Calculated properties

Calculations on defect chalcopyrite zinc aluminum telluride with PET-MAD-S 1.6 (machine-learned potential) yield a relative total energy (P-42m phase taken as zero) of -9.56 meV/atom.